Relaxed structures from a DFT study of B at the coincidence interface of Cu(111) with Ta-terminated WC-type TaN(0001)

They can include metastable forms and reference structures, such as a clean host or a free molecule. Learned potentials proposed many of the starting structures, and made any amorphous part.

A periodic cell (BCu83N27Ta36), relaxed in r2SCAN with the first 30 atoms held:
147
Lattice="7.5849 4.3791 0 -7.5849 4.3791 0 0 0 25.7241" pbc="T T T"
N 2.486 1.462 21.23
N -0.05 2.927 21.23
N 5.007 2.927 21.23
N -2.579 4.377 21.23
N 2.478 4.377 21.23
N 7.535 4.377 21.23
N -0.042 5.841 21.23
N 5.015 5.841 21.23
N 2.478 7.306 21.23
Ta -0.865 1.463 22.699
Ta -3.431 2.9 22.699
Ta 1.626 2.899 22.699
Ta -5.96 4.403 22.699
Ta -0.904 4.404 22.699
Ta 4.153 4.404 22.699
Ta -3.393 5.842 22.699
Ta 1.664 5.842 22.699
Ta -0.902 7.279 22.699
Cu -1.906 1.466 25.014
Cu 0.795 1.462 24.975
Cu -5.442 3.501 25.014
Cu -0.385 3.5 25.014
Cu 4.672 3.501 25.014
Cu -2.908 3.8 25.014
Cu 2.149 3.8 25.014
Cu -4.434 5.844 25.014
Cu -1.733 5.841 24.975
Cu 0.622 5.845 25.014
Cu 3.324 5.841 24.975
Cu -0.38 8.179 25.014
Cu -0.482 0.77 1.373
Cu -4.221 2.917 1.372
Cu -1.732 2.922 1.364
Cu 0.835 2.916 1.373
Cu 3.324 2.923 1.364
Cu -5.549 5.081 1.374
Cu -3.009 5.149 1.373
Cu -0.493 5.082 1.375
Cu 2.046 5.149 1.372
Cu 4.565 5.081 1.373
Cu -1.693 7.295 1.373
Cu 0.797 7.302 1.365
Cu -2.991 2.187 3.442
Cu -0.463 2.2 3.443
Cu 2.066 2.186 3.443
Cu -6.798 4.38 3.444
Cu -4.26 4.383 3.44
Cu -1.74 4.38 3.445
Cu 0.796 4.383 3.44
Cu 3.317 4.38 3.442
Cu 5.853 4.383 3.44
Cu -2.993 6.579 3.444
Cu -0.462 6.566 3.444
Cu 2.064 6.579 3.441
Cu -1.725 1.467 5.509
Cu 0.799 1.462 5.51
Cu 2.062 3.648 5.51
Cu -5.526 3.655 5.51
Cu -2.994 3.65 5.513
Cu -0.465 3.658 5.515
Cu 4.589 3.654 5.512
Cu -4.254 5.84 5.515
Cu -1.729 5.841 5.512
Cu 0.801 5.845 5.511
Cu 3.328 5.842 5.506
Cu -0.471 8.031 5.517
Cu -0.457 0.725 7.583
Cu -4.265 2.925 7.573
Cu -1.722 2.927 7.586
Cu 0.792 2.924 7.582
Cu 3.33 2.92 7.584
Cu -5.513 5.121 7.583
Cu -2.981 5.1 7.59
Cu -0.455 5.129 7.588
Cu 2.07 5.105 7.571
Cu 4.602 5.122 7.571
Cu -1.744 7.3 7.589
Cu 0.798 7.306 7.586
Cu -0.475 2.133 9.647
Cu -3.021 2.238 9.632
Cu 2.026 2.238 9.643
Cu -6.72 4.398 9.649
Cu 3.386 4.386 9.63
Cu 2.044 6.522 9.632
Cu -4.254 4.383 9.66
Cu -1.654 4.378 9.67
Cu 0.803 4.382 9.654
Cu 5.86 4.381 9.657
Cu -3.03 6.513 9.674
Cu -0.493 6.637 9.672
Cu -1.934 1.5 11.705
Cu -5.438 3.436 11.716
Cu 4.734 3.493 11.72
Cu -2.918 3.848 11.718
Cu 2.209 3.812 11.708
Cu -1.723 5.841 11.749
Cu 0.599 5.799 11.713
Cu 3.337 5.833 11.742
Cu -0.188 3.259 11.781
Cu -4.76 5.794 11.784
Cu -0.245 8.469 11.784
B 0.786 1.47 12.244
Ta -0.866 1.464 14.016
Ta -3.433 2.904 14.011
Ta 1.625 2.9 14.016
Ta -5.962 4.404 14.016
Ta -0.909 4.414 14.004
Ta 4.155 4.403 14.012
Ta -3.384 5.841 14.002
Ta 1.661 5.841 14.011
Ta -0.909 7.271 14.004
N 2.486 1.462 15.476
N -0.052 2.929 15.477
N 5.007 2.926 15.475
N -2.58 4.38 15.475
N 2.479 4.38 15.479
N 7.533 4.377 15.477
N -0.045 5.841 15.475
N 5.01 5.843 15.479
N 2.478 7.304 15.479
Ta -0.893 1.463 16.906
Ta -3.419 2.924 16.905
Ta 1.638 2.924 16.906
Ta -5.947 4.381 16.906
Ta -0.891 4.382 16.904
Ta 4.166 4.381 16.905
Ta -3.42 5.842 16.904
Ta 1.636 5.842 16.905
Ta -0.891 7.302 16.904
N 2.481 1.462 18.354
N -0.048 2.923 18.354
N 5.009 2.922 18.354
N -2.577 4.382 18.354
N 2.48 4.382 18.354
N 7.536 4.381 18.354
N -0.048 5.842 18.354
N 5.009 5.842 18.354
N 2.48 7.301 18.354
Ta -0.891 1.462 19.803
Ta -3.418 2.922 19.803
Ta 1.638 2.922 19.803
Ta -5.947 4.381 19.803
Ta -0.89 4.381 19.803
Ta 4.167 4.381 19.803
Ta -3.419 5.841 19.803
Ta 1.637 5.841 19.803
Ta -0.89 7.301 19.803

A periodic cell (BCu84N27Ta36), relaxed in r2SCAN with the first 30 atoms held:
148
Lattice="7.5849 4.3791 0 -7.5849 4.3791 0 0 0 25.7241" pbc="T T T"
N 2.486 1.462 21.23
N -0.05 2.927 21.23
N 5.007 2.927 21.23
N -2.579 4.377 21.23
N 2.478 4.377 21.23
N 7.535 4.377 21.23
N -0.042 5.841 21.23
N 5.015 5.841 21.23
N 2.478 7.306 21.23
Ta -0.865 1.463 22.699
Ta -3.431 2.9 22.699
Ta 1.626 2.899 22.699
Ta -5.96 4.403 22.699
Ta -0.904 4.404 22.699
Ta 4.153 4.404 22.699
Ta -3.393 5.842 22.699
Ta 1.664 5.842 22.699
Ta -0.902 7.279 22.699
Cu -1.906 1.466 25.014
Cu 0.795 1.462 24.975
Cu -5.442 3.501 25.014
Cu -0.385 3.5 25.014
Cu 4.672 3.501 25.014
Cu -2.908 3.8 25.014
Cu 2.149 3.8 25.014
Cu -4.434 5.844 25.014
Cu -1.733 5.841 24.975
Cu 0.622 5.845 25.014
Cu 3.324 5.841 24.975
Cu -0.38 8.179 25.014
Cu -0.483 0.77 1.364
Cu -4.221 2.913 1.361
Cu -1.733 2.921 1.357
Cu 0.836 2.917 1.367
Cu 3.326 2.921 1.357
Cu -5.551 5.081 1.363
Cu -3.008 5.149 1.362
Cu -0.49 5.079 1.368
Cu 2.044 5.147 1.367
Cu 4.564 5.078 1.364
Cu -1.691 7.294 1.364
Cu 0.797 7.302 1.358
Cu -2.996 2.18 3.427
Cu -0.465 2.201 3.429
Cu 2.066 2.187 3.428
Cu -6.797 4.384 3.428
Cu -4.26 4.381 3.411
Cu -1.737 4.376 3.429
Cu 0.797 4.381 3.435
Cu 3.315 4.375 3.43
Cu 5.853 4.381 3.419
Cu -2.986 6.575 3.426
Cu -0.458 6.563 3.43
Cu 2.063 6.575 3.428
Cu -1.731 1.46 5.482
Cu 0.795 1.475 5.491
Cu -2.998 3.645 5.475
Cu 2.058 3.647 5.508
Cu 4.595 3.648 5.482
Cu -5.523 3.656 5.474
Cu -0.465 3.657 5.507
Cu -4.25 5.84 5.473
Cu -1.712 5.836 5.49
Cu 0.806 5.838 5.507
Cu 3.318 5.827 5.491
Cu -0.465 8.033 5.482
Cu -0.467 0.73 7.545
Cu -4.267 2.904 7.519
Cu -1.732 2.912 7.541
Cu 3.34 2.919 7.54
Cu -5.525 5.129 7.519
Cu -2.969 5.107 7.518
Cu 4.599 5.105 7.544
Cu -1.724 7.304 7.543
Cu 0.799 7.309 7.541
Cu 0.78 2.945 7.608
Cu -0.429 5.116 7.607
Cu 2.056 5.079 7.608
Cu -4.253 4.379 9.507
Cu -0.482 2.124 9.626
Cu -3.028 2.192 9.591
Cu 2.08 2.245 9.572
Cu -1.684 4.339 9.573
Cu -6.759 4.409 9.592
Cu 3.399 4.392 9.626
Cu 5.86 4.38 9.646
Cu -2.972 6.536 9.588
Cu -0.507 6.621 9.622
Cu 2.014 6.554 9.574
Cu 0.803 4.381 10.068
Cu -3.065 3.649 11.585
Cu -5.471 3.719 11.589
Cu -4.21 5.767 11.579
Cu 1.048 1.663 11.721
Cu -1.665 5.529 11.719
Cu 3.027 5.939 11.721
Cu -2.249 1.302 11.793
Cu -0.726 3.183 11.781
Cu 4.991 3.28 11.793
Cu 2.6 3.643 11.777
Cu 7.244 4.182 11.794
Cu 0.535 6.312 11.775
B 0.802 4.387 12.348
Ta -0.889 1.441 14.018
Ta -3.42 2.903 13.997
Ta 1.61 2.898 14.044
Ta -5.964 4.391 13.998
Ta -0.899 4.416 14.043
Ta 4.184 4.393 14.018
Ta 1.673 5.831 14.044
Ta -3.404 5.85 13.996
Ta -0.909 7.31 14.017
N 2.483 1.458 15.482
N -0.055 2.929 15.488
N 5.005 2.927 15.48
N -2.582 4.382 15.482
N 2.478 4.372 15.487
N 7.534 4.376 15.481
N -0.039 5.844 15.487
N 5.015 5.842 15.481
N 2.483 7.306 15.483
Ta -0.891 1.462 16.912
Ta -3.419 2.923 16.906
Ta 1.638 2.919 16.916
Ta -5.946 4.381 16.906
Ta -0.893 4.382 16.916
Ta 4.166 4.381 16.912
Ta -3.42 5.841 16.905
Ta 1.64 5.843 16.916
Ta -0.89 7.301 16.912
N 2.482 1.46 18.357
N -0.048 2.922 18.36
N 5.008 2.921 18.357
N -2.578 4.382 18.357
N 2.481 4.381 18.36
N 7.538 4.381 18.357
N -0.047 5.842 18.36
N 5.009 5.842 18.357
N 2.482 7.303 18.357
Ta -0.891 1.462 19.806
Ta -3.418 2.922 19.805
Ta 1.638 2.922 19.807
Ta -5.947 4.381 19.805
Ta -0.89 4.381 19.807
Ta 4.167 4.381 19.806
Ta -3.419 5.841 19.805
Ta 1.638 5.841 19.807
Ta -0.89 7.301 19.806

A periodic cell (BCu84N27Ta36), relaxed in r2SCAN with the first 30 atoms held:
148
Lattice="7.5849 4.3791 0 -7.5849 4.3791 0 0 0 25.7241" pbc="T T T"
N 2.486 1.462 21.23
N -0.05 2.927 21.23
N 5.007 2.927 21.23
N -2.579 4.377 21.23
N 2.478 4.377 21.23
N 7.535 4.377 21.23
N -0.042 5.841 21.23
N 5.015 5.841 21.23
N 2.478 7.306 21.23
Ta -0.865 1.463 22.699
Ta -3.431 2.9 22.699
Ta 1.626 2.899 22.699
Ta -5.96 4.403 22.699
Ta -0.904 4.404 22.699
Ta 4.153 4.404 22.699
Ta -3.393 5.842 22.699
Ta 1.664 5.842 22.699
Ta -0.902 7.279 22.699
Cu -1.906 1.466 25.014
Cu 0.795 1.462 24.975
Cu -5.442 3.501 25.014
Cu -0.385 3.5 25.014
Cu 4.672 3.501 25.014
Cu -2.908 3.8 25.014
Cu 2.149 3.8 25.014
Cu -4.434 5.844 25.014
Cu -1.733 5.841 24.975
Cu 0.622 5.845 25.014
Cu 3.324 5.841 24.975
Cu -0.38 8.179 25.014
Cu -0.483 0.772 1.361
Cu -4.22 2.915 1.361
Cu -1.733 2.923 1.358
Cu 0.836 2.915 1.36
Cu 3.324 2.922 1.351
Cu -5.548 5.08 1.363
Cu -0.495 5.08 1.362
Cu 2.043 5.149 1.361
Cu 4.562 5.08 1.361
Cu -3.011 5.15 1.36
Cu -1.693 7.298 1.362
Cu 0.795 7.302 1.352
Cu -2.992 2.185 3.427
Cu -0.464 2.201 3.426
Cu 2.066 2.185 3.419
Cu -6.796 4.38 3.418
Cu -4.257 4.38 3.418
Cu -1.743 4.381 3.428
Cu 0.79 4.381 3.419
Cu 3.314 4.38 3.42
Cu 5.852 4.389 3.419
Cu -2.993 6.581 3.419
Cu -0.464 6.567 3.418
Cu 2.062 6.577 3.417
Cu -1.724 1.471 5.493
Cu 0.802 1.459 5.475
Cu -2.995 3.645 5.495
Cu -5.522 3.651 5.475
Cu -0.476 3.657 5.495
Cu 2.054 3.65 5.476
Cu 4.59 3.66 5.476
Cu -4.254 5.841 5.474
Cu -1.729 5.847 5.476
Cu 0.795 5.844 5.474
Cu 3.32 5.841 5.476
Cu -0.467 8.035 5.474
Cu -0.455 0.729 7.546
Cu -4.27 2.918 7.547
Cu 0.782 2.907 7.532
Cu 3.326 2.926 7.523
Cu -5.509 5.108 7.532
Cu -2.971 5.109 7.531
Cu -0.465 5.128 7.547
Cu 2.05 5.107 7.532
Cu 4.584 5.137 7.531
Cu -1.73 7.317 7.533
Cu 0.798 7.304 7.538
Cu -1.731 2.926 7.598
Cu 2.049 2.197 9.568
Cu 0.787 4.321 9.569
Cu -6.731 4.373 9.609
Cu -4.198 4.407 9.569
Cu 3.334 4.395 9.568
Cu 5.805 4.426 9.57
Cu 2.024 6.532 9.611
Cu -2.989 6.562 9.567
Cu -0.483 6.628 9.611
Cu -0.488 2.112 9.655
Cu -3.055 2.256 9.657
Cu -1.647 4.406 9.656
Cu -5.169 3.611 11.64
Cu 4.577 3.592 11.631
Cu 2.125 3.674 11.633
Cu 0.578 5.555 11.642
Cu -4.306 5.888 11.63
Cu -0.602 8.362 11.641
Cu 0.935 1.377 11.731
Cu 3.18 5.772 11.731
Cu -1.724 6.006 11.731
Cu -2.068 1.533 11.765
Cu -0.36 3.325 11.764
Cu -2.765 3.909 11.765
B 0.798 7.299 12.523
Ta -0.876 1.486 14.02
Ta -3.404 2.898 14.02
Ta 1.624 2.908 14.01
Ta -5.954 4.42 14.037
Ta -0.919 4.381 14.02
Ta 4.16 4.4 14.009
Ta -3.399 5.836 14.009
Ta 1.676 5.826 14.038
Ta -0.92 7.275 14.036
N 2.489 1.469 15.492
N -0.051 2.93 15.486
N 4.999 2.925 15.492
N -2.581 4.375 15.486
N 2.483 4.371 15.493
N 7.535 4.377 15.483
N -0.042 5.842 15.483
N 5.018 5.84 15.485
N 2.478 7.305 15.483
Ta -0.889 1.461 16.913
Ta -3.419 2.921 16.913
Ta 1.639 2.922 16.912
Ta -5.946 4.382 16.915
Ta -0.89 4.382 16.913
Ta 4.167 4.38 16.911
Ta -3.419 5.841 16.911
Ta 1.639 5.839 16.916
Ta -0.892 7.301 16.915
N 2.482 1.463 18.359
N -0.048 2.922 18.36
N 5.008 2.922 18.359
N -2.576 4.381 18.36
N 2.481 4.38 18.359
N 7.538 4.381 18.36
N -0.047 5.841 18.36
N 5.01 5.841 18.36
N 2.481 7.301 18.36
Ta -0.89 1.462 19.807
Ta -3.418 2.922 19.807
Ta 1.638 2.922 19.807
Ta -5.946 4.381 19.807
Ta -0.89 4.381 19.807
Ta 4.167 4.381 19.807
Ta -3.419 5.841 19.807
Ta 1.638 5.841 19.807
Ta -0.89 7.301 19.807

A periodic cell (BCu84N27Ta36), relaxed in r2SCAN with the first 30 atoms held:
148
Lattice="7.5849 4.3791 0 -7.5849 4.3791 0 0 0 25.7241" pbc="T T T"
N 2.486 1.462 21.23
N -0.05 2.927 21.23
N 5.007 2.927 21.23
N -2.579 4.377 21.23
N 2.478 4.377 21.23
N 7.535 4.377 21.23
N -0.042 5.841 21.23
N 5.015 5.841 21.23
N 2.478 7.306 21.23
Ta -0.865 1.463 22.699
Ta -3.431 2.9 22.699
Ta 1.626 2.899 22.699
Ta -5.96 4.403 22.699
Ta -0.904 4.404 22.699
Ta 4.153 4.404 22.699
Ta -3.393 5.842 22.699
Ta 1.664 5.842 22.699
Ta -0.902 7.279 22.699
Cu -1.906 1.466 25.014
Cu 0.795 1.462 24.975
Cu -5.442 3.501 25.014
Cu -0.385 3.5 25.014
Cu 4.672 3.501 25.014
Cu -2.908 3.8 25.014
Cu 2.149 3.8 25.014
Cu -4.434 5.844 25.014
Cu -1.733 5.841 24.975
Cu 0.622 5.845 25.014
Cu 3.324 5.841 24.975
Cu -0.38 8.179 25.014
Cu -0.569 0.763 1.364
Cu -4.306 2.91 1.372
Cu -1.816 2.916 1.357
Cu 0.749 2.914 1.373
Cu 3.238 2.919 1.354
Cu -5.638 5.08 1.362
Cu -3.102 5.144 1.359
Cu -0.581 5.079 1.358
Cu 1.957 5.146 1.363
Cu 4.478 5.077 1.359
Cu -1.78 7.289 1.372
Cu 0.71 7.301 1.359
Cu -3.146 2.174 3.428
Cu -0.621 2.19 3.428
Cu 1.903 2.183 3.431
Cu -6.958 4.376 3.439
Cu -4.427 4.375 3.424
Cu -1.902 4.371 3.415
Cu 0.634 4.385 3.425
Cu 3.156 4.374 3.419
Cu 5.694 4.372 3.425
Cu -3.16 6.567 3.422
Cu -0.623 6.561 3.432
Cu 1.901 6.578 3.428
Cu -1.947 1.444 5.486
Cu 0.567 1.456 5.506
Cu -3.229 3.639 5.475
Cu -0.693 3.647 5.475
Cu 4.355 3.638 5.475
Cu -5.761 3.653 5.513
Cu 1.828 3.652 5.486
Cu -4.505 5.832 5.49
Cu -1.969 5.83 5.468
Cu 3.092 5.839 5.468
Cu 0.57 5.854 5.499
Cu -0.695 8.019 5.51
Cu -4.566 2.913 7.547
Cu -2.018 2.901 7.518
Cu -3.318 5.1 7.52
Cu -0.765 5.121 7.51
Cu 1.766 5.115 7.544
Cu 4.277 5.108 7.499
Cu -2.041 7.282 7.536
Cu -0.747 0.7 7.59
Cu 0.507 2.918 7.556
Cu 3.021 2.912 7.551
Cu -5.854 5.115 7.613
Cu 0.505 7.318 7.638
Cu -2.098 4.379 9.505
Cu 5.419 4.397 9.53
Cu -0.801 2.147 9.578
Cu -3.346 2.182 9.569
Cu -4.673 4.347 9.594
Cu 0.399 4.407 9.561
Cu 2.959 4.365 9.6
Cu -3.373 6.523 9.615
Cu -0.875 6.577 9.605
Cu 1.721 2.227 9.691
Cu 1.702 6.492 9.663
Cu -7.2 4.332 10.032
Cu -3.322 3.642 11.549
Cu -0.919 3.67 11.536
Cu -2.047 1.546 11.727
Cu 3.62 3.245 11.739
Cu 5.949 3.617 11.69
Cu 1.423 4.114 11.738
Cu -2.251 5.718 11.698
Cu 3.219 5.671 11.727
Cu 0.488 1.786 11.791
Cu -4.844 5.492 11.81
Cu 0.093 6.097 11.813
Cu 1.909 7.62 11.8
B 0.15 8.596 12.334
Ta -0.843 1.433 14.028
Ta -3.384 2.9 13.987
Ta 1.706 2.894 14.023
Ta -0.832 4.398 13.982
Ta 4.228 4.395 14.009
Ta -3.379 5.845 14.028
Ta 1.685 5.836 14.016
Ta -5.907 4.403 14.069
Ta -0.832 7.282 14.051
N 2.528 1.471 15.508
N -0.006 2.917 15.474
N 5.043 2.923 15.492
N -2.538 4.379 15.47
N 2.522 4.378 15.47
N 7.573 4.374 15.504
N -0.001 5.826 15.489
N 5.045 5.841 15.483
N 2.518 7.295 15.489
Ta -0.862 1.462 16.915
Ta -3.388 2.921 16.904
Ta 1.667 2.921 16.912
Ta -5.916 4.378 16.927
Ta -0.861 4.375 16.902
Ta 4.197 4.38 16.909
Ta -3.386 5.838 16.915
Ta 1.67 5.837 16.91
Ta -0.862 7.295 16.922
N 2.503 1.462 18.363
N -0.028 2.921 18.358
N 5.029 2.921 18.361
N -2.554 4.378 18.357
N 2.502 4.38 18.357
N 7.557 4.38 18.365
N -0.027 5.836 18.359
N 5.029 5.841 18.357
N 2.503 7.298 18.36
Ta -0.88 1.461 19.807
Ta -3.407 2.921 19.805
Ta 1.649 2.922 19.806
Ta -5.936 4.38 19.809
Ta -0.879 4.38 19.805
Ta 4.177 4.38 19.806
Ta -3.408 5.84 19.807
Ta 1.649 5.84 19.806
Ta -0.879 7.3 19.808

A periodic cell (BCu84N27Ta36), relaxed in r2SCAN with the first 30 atoms held:
148
Lattice="7.5849 4.3791 0 -7.5849 4.3791 0 0 0 25.7241" pbc="T T T"
N 2.486 1.462 21.23
N -0.05 2.927 21.23
N 5.007 2.927 21.23
N -2.579 4.377 21.23
N 2.478 4.377 21.23
N 7.535 4.377 21.23
N -0.042 5.841 21.23
N 5.015 5.841 21.23
N 2.478 7.306 21.23
Ta -0.865 1.463 22.699
Ta -3.431 2.9 22.699
Ta 1.626 2.899 22.699
Ta -5.96 4.403 22.699
Ta -0.904 4.404 22.699
Ta 4.153 4.404 22.699
Ta -3.393 5.842 22.699
Ta 1.664 5.842 22.699
Ta -0.902 7.279 22.699
Cu -1.906 1.466 25.014
Cu 0.795 1.462 24.975
Cu -5.442 3.501 25.014
Cu -0.385 3.5 25.014
Cu 4.672 3.501 25.014
Cu -2.908 3.8 25.014
Cu 2.149 3.8 25.014
Cu -4.434 5.844 25.014
Cu -1.733 5.841 24.975
Cu 0.622 5.845 25.014
Cu 3.324 5.841 24.975
Cu -0.38 8.179 25.014
Cu -0.454 0.834 1.355
Cu -4.193 2.98 1.36
Cu -1.706 2.984 1.352
Cu 0.863 2.981 1.358
Cu 3.352 2.985 1.351
Cu -5.521 5.143 1.363
Cu -0.468 5.141 1.368
Cu 4.59 5.145 1.369
Cu -2.982 5.213 1.357
Cu 2.073 5.213 1.354
Cu -1.663 7.36 1.357
Cu 0.824 7.362 1.355
Cu -2.94 2.305 3.425
Cu -0.414 2.316 3.416
Cu 2.119 2.304 3.413
Cu -6.742 4.497 3.412
Cu -4.208 4.5 3.415
Cu -1.692 4.495 3.425
Cu 0.847 4.499 3.415
Cu 3.367 4.499 3.422
Cu 5.906 4.5 3.416
Cu -2.939 6.698 3.415
Cu -0.411 6.68 3.42
Cu 2.119 6.693 3.421
Cu -1.655 1.632 5.484
Cu 0.88 1.633 5.461
Cu -5.445 3.824 5.475
Cu -2.925 3.823 5.486
Cu -0.395 3.823 5.478
Cu 2.136 3.821 5.471
Cu 4.664 3.829 5.477
Cu -4.179 6.014 5.471
Cu -1.656 6.011 5.477
Cu 0.878 6.009 5.481
Cu 3.408 6.014 5.489
Cu -0.379 8.202 5.46
Cu -0.346 0.957 7.513
Cu -1.644 3.146 7.543
Cu 0.891 3.148 7.517
Cu 3.428 3.146 7.53
Cu -5.417 5.34 7.535
Cu -2.895 5.333 7.543
Cu -0.37 5.339 7.544
Cu 2.181 5.316 7.537
Cu -1.607 7.545 7.497
Cu 0.909 7.518 7.535
Cu -4.168 3.156 7.552
Cu 4.69 5.341 7.576
Cu -2.795 6.873 9.51
Cu -2.933 2.516 9.626
Cu -0.355 2.459 9.561
Cu 2.15 2.498 9.57
Cu -6.632 4.634 9.593
Cu -4.146 4.714 9.646
Cu -1.614 4.656 9.621
Cu 0.926 4.661 9.573
Cu 6.046 4.714 9.584
Cu 2.185 6.759 9.58
Cu -0.354 6.882 9.594
Cu 3.498 4.596 9.68
Cu 3.585 2.376 11.544
Cu -5.324 3.629 11.625
Cu -0.268 3.929 11.591
Cu 0.906 1.8 11.659
Cu -1.697 2.051 11.681
Cu 5.111 4.128 11.694
Cu 3.521 6.035 11.744
Cu -1.626 6.186 11.706
Cu 0.722 6.162 11.668
Cu -2.943 4.222 11.799
Cu 2.116 4.17 11.789
Cu -0.15 8.45 11.784
B -4.965 5.398 12.467
Ta -0.894 1.4 14.017
Ta -3.442 2.898 14.023
Ta 1.637 2.86 14.006
Ta -0.928 4.359 13.991
Ta 4.119 4.358 14.024
Ta -3.405 5.812 14.047
Ta 1.644 5.796 14.014
Ta -0.913 7.271 14.026
Ta -6.005 4.329 14.072
N 2.471 1.427 15.499
N -0.059 2.893 15.473
N 4.994 2.909 15.501
N -2.588 4.349 15.493
N 2.46 4.348 15.488
N 7.499 4.352 15.512
N -0.061 5.814 15.478
N 4.993 5.818 15.473
N 2.469 7.269 15.505
Ta -0.904 1.444 16.911
Ta -3.429 2.9 16.914
Ta 1.625 2.898 16.911
Ta -5.96 4.358 16.929
Ta -0.899 4.358 16.904
Ta 4.153 4.361 16.913
Ta -3.429 5.821 16.922
Ta 1.624 5.818 16.912
Ta -0.904 7.278 16.918
N 2.473 1.448 18.365
N -0.056 2.908 18.358
N 5 2.908 18.364
N -2.582 4.366 18.361
N 2.471 4.366 18.36
N 7.527 4.367 18.365
N -0.055 5.824 18.36
N 5.001 5.827 18.36
N 2.473 7.285 18.365
Ta -0.895 1.455 19.807
Ta -3.422 2.914 19.808
Ta 1.634 2.914 19.807
Ta -5.951 4.373 19.81
Ta -0.894 4.373 19.805
Ta 4.162 4.373 19.807
Ta -3.423 5.833 19.809
Ta 1.633 5.833 19.807
Ta -0.894 7.293 19.808

A periodic cell (BCu83N27Ta36), relaxed in r2SCAN with the first 30 atoms held:
147
Lattice="7.5849 4.3791 0 -7.5849 4.3791 0 0 0 25.7241" pbc="T T T"
N 2.486 1.462 21.23
N -0.05 2.927 21.23
N 5.007 2.927 21.23
N -2.579 4.377 21.23
N 2.478 4.377 21.23
N 7.535 4.377 21.23
N -0.042 5.841 21.23
N 5.015 5.841 21.23
N 2.478 7.306 21.23
Ta -0.865 1.463 22.699
Ta -3.431 2.9 22.699
Ta 1.626 2.899 22.699
Ta -5.96 4.403 22.699
Ta -0.904 4.404 22.699
Ta 4.153 4.404 22.699
Ta -3.393 5.842 22.699
Ta 1.664 5.842 22.699
Ta -0.902 7.279 22.699
Cu -1.906 1.466 25.014
Cu 0.795 1.462 24.975
Cu -5.442 3.501 25.014
Cu -0.385 3.5 25.014
Cu 4.672 3.501 25.014
Cu -2.908 3.8 25.014
Cu 2.149 3.8 25.014
Cu -4.434 5.844 25.014
Cu -1.733 5.841 24.975
Cu 0.622 5.845 25.014
Cu 3.324 5.841 24.975
Cu -0.38 8.179 25.014
Cu -0.516 0.754 1.371
Cu -4.255 2.903 1.379
Cu -1.768 2.909 1.365
Cu 0.8 2.904 1.374
Cu 3.29 2.915 1.362
Cu -5.584 5.07 1.369
Cu -3.048 5.137 1.372
Cu -0.528 5.067 1.365
Cu 2.013 5.137 1.374
Cu 4.532 5.072 1.375
Cu -1.726 7.283 1.372
Cu 0.766 7.288 1.368
Cu -0.532 2.17 3.437
Cu 2.002 2.168 3.435
Cu -6.854 4.351 3.446
Cu -4.327 4.361 3.443
Cu -1.81 4.356 3.435
Cu 0.73 4.36 3.432
Cu 3.254 4.365 3.449
Cu 5.793 4.358 3.442
Cu -0.524 6.538 3.435
Cu -3.06 6.564 3.434
Cu -3.056 2.163 3.456
Cu 2.007 6.553 3.456
Cu -1.823 1.425 5.522
Cu 0.711 1.425 5.49
Cu -5.604 3.613 5.533
Cu -3.096 3.619 5.523
Cu -0.568 3.617 5.488
Cu 1.967 3.627 5.505
Cu 4.496 3.635 5.515
Cu -4.349 5.821 5.498
Cu -1.835 5.815 5.48
Cu 0.715 5.807 5.509
Cu -0.553 7.985 5.507
Cu 3.242 5.813 5.553
Cu 0.662 2.88 7.534
Cu -0.612 5.089 7.512
Cu -0.569 0.671 7.553
Cu -1.865 2.876 7.583
Cu 3.208 2.894 7.577
Cu -5.621 5.079 7.56
Cu -3.12 5.071 7.569
Cu 1.955 5.072 7.605
Cu 0.699 7.244 7.599
Cu -1.866 7.26 7.559
Cu -4.372 2.871 7.668
Cu 4.48 5.085 7.653
Cu 0.558 4.378 9.521
Cu -0.65 2.081 9.598
Cu 1.844 2.191 9.594
Cu -6.844 4.349 9.601
Cu -1.845 4.33 9.617
Cu 5.735 4.279 9.638
Cu -3.171 6.469 9.648
Cu -0.636 6.575 9.612
Cu -4.381 4.349 9.679
Cu 3.188 4.275 9.703
Cu 1.889 6.462 9.799
Cu -3.143 2.172 9.878
Cu 1.336 3.83 11.638
Cu 0.511 1.378 11.723
Cu -4.778 5.888 11.728
Cu 0.072 7.868 11.738
Cu -1.052 3.108 11.759
Cu -5.022 3.367 11.81
Cu -2.808 4.609 11.821
Cu 5.595 5.259 11.81
Cu 3.201 5.442 11.805
Cu -0.408 5.553 11.782
Cu -2.418 7.207 11.826
B 3.224 3.382 12.311
Ta -3.38 2.9 13.94
Ta 1.62 5.877 13.931
Ta -0.852 1.464 14.048
Ta 1.653 2.901 14.021
Ta -5.938 4.391 14.004
Ta -0.883 4.379 14.028
Ta -3.407 5.869 14.018
Ta -0.87 7.293 14.044
Ta 4.228 4.39 14.057
N 2.497 7.3 15.436
N -2.552 1.482 15.49
N 2.498 1.464 15.482
N -0.037 2.928 15.496
N 5.026 2.924 15.504
N -2.571 4.385 15.463
N 2.493 4.388 15.453
N 7.555 4.383 15.496
N -0.031 5.844 15.477
Ta -0.878 1.467 16.918
Ta -3.41 2.927 16.888
Ta 1.649 2.929 16.907
Ta -5.933 4.382 16.902
Ta -0.88 4.386 16.908
Ta 4.176 4.39 16.914
Ta -3.407 5.842 16.909
Ta 1.652 5.843 16.885
Ta -0.877 7.304 16.917
N 2.489 7.301 18.346
N 2.489 1.464 18.355
N -0.039 2.926 18.359
N 5.016 2.924 18.36
N -2.57 4.382 18.352
N 2.486 4.386 18.352
N 7.548 4.383 18.36
N -0.036 5.843 18.354
N 5.015 5.848 18.356
Ta -0.886 1.463 19.806
Ta -3.415 2.924 19.8
Ta 1.643 2.924 19.804
Ta -5.942 4.381 19.803
Ta -0.886 4.382 19.804
Ta 4.171 4.383 19.805
Ta -3.415 5.842 19.805
Ta 1.642 5.843 19.799
Ta -0.885 7.302 19.806
